* Al$_5$Ru$_6$Ta in Cmmm: r2SCAN meta-GGA volume 14 Å³ per atom
* Ca$_2$CuO$_6$W in P2$_1$/c: r2SCAN meta-GGA volume 12 Å³ per atom